First-principles data

crystal	symmetry	case	functional	volume [Å³/atom]
Cu3NS4	I-42m	-	PET-OMat-S (machine-learned potential)	15.9
SnPbCd2Br4I4	P-1	+0.75% biaxial strain in the (100) plane	r²SCAN+rVV10	35.8